DFT results

Compound, Space group, System, Theory, Remark, Ionization potential [eV]
Ga2TeSe, R3m, "2D slab, layer count 3", r2SCAN+D3(BJ), doubtful, 5.71